DFT results

According to r2SCAN+rVV10, Ba2SrWO6 (C2/m) has a ΔEf of -3.06 eV per atom.

At the r2SCAN level, cubic yttrium oxide (Ia-3, cubic) shows a volumetric mass density of 5.02 g/cm³ and a cohesive energy (E_coh) of 7.22 eV per atom. In the lab, it shows a density of 4.95 g/cm³ and a cohesive energy of 6.92 eV per atom.

According to r2SCAN+rVV10, Ge1 In1 Se1 (R-3m, rhombohedral) has a total magnetic moment per atom of 0.00 μ_B/atom.

According to r2SCAN+rVV10, Ba1 Na1 Sn1 (Imm2, orthorhombic) has a B0 of 25 GPa.

According to HSE06, Ag2 As1 Cu1 S4 (I-42m, tetragonal) has a ΔEf of -0.18 eV per atom.

According to r2SCANh, ScTi15O32 (P-4m2) has a volumetric mass density of 3.86 g/cm³ and a formation energy ΔEcp relative to the most competing phases of 40 meV/atom.

According to r2SCAN, Cu1 Ge4 Hf4 (Pnma, orthorhombic) has a total magnetic moment per atom of 0.00 μ_B/atom.

According to r2SCAN, Bi1 Fe53 (R32, rhombohedral) has a maximum magnetic moment on an individual atom of 2.94 Bohr magnetons, a saturation magnetization of 2.54 T, a spin polarization ratio at the Fermi energy (absolute value) of 56 % and an energy change from FM to the most stable non-FM ordering of 42 meV per magnetic atom.

According to HSE06, Ba2 Cu1 Lu1 O4 (P4/mmm, tetragonal) has a calculated direct band gap of 3.38 eV and a calculated band gap including spin-orbit coupling of 3.12 eV.

At the evGW0 from r2SCAN level, chalcopyrite CdGeP2 (I-42d) shows a minimum direct band gap (evGW0) of 1.73 eV. In the lab, it shows a band gap of 1.72 eV (chalcopyrite, 300 K, direct, undoped).

At the r2SCAN level, Ir1 Mn3 Ta2 (P63/mmc, hexagonal) shows a maximum magnetic moment on an individual atom of 2.65 Bohr magnetons, a saturation magnetization of 0.00 T, a spin polarization ratio at the Fermi energy (absolute value) of 0.00 % and an energy change from FM to the most stable non-FM ordering of -105 meV per magnetic atom.

According to r2SCAN+U, the (011) surface of ordered Ba0.5Sr3.5MnTi3O12 (Amm2, orthorhombic) (on: cation) (remark: with the H2O split) has an E_ads (H2O, metal/metalloid ion site) of -1.25 eV and a cation-site adsorption energy of H2O relative to that of NH3 of -0.18 eV.

According to r2SCAN, Bi1 Nb3 O9 (P21/m, monoclinic) has a ΔEf of -2.61 eV per atom.

According to r2SCAN, rhombohedral antimony (R-3m, rhombohedral) has a ΔEf of 0.00 eV per atom. Experimentally, Sb (amorphous, IV, explosive) has a formation enthalpy of 2.54 kcal/mol (298 K, relative to crystalline Sb III).

At the r2SCAN level, O4 Pa1 Tm1 (P4/mmm, tetragonal) (remark: 4f moments left out) shows a total magnetic moment per atom of 0.00 μ_B/atom.

According to r2SCAN, Au17 La2 (R-3m, rhombohedral) has a cell volume per atom of 19.8 Å³/atom.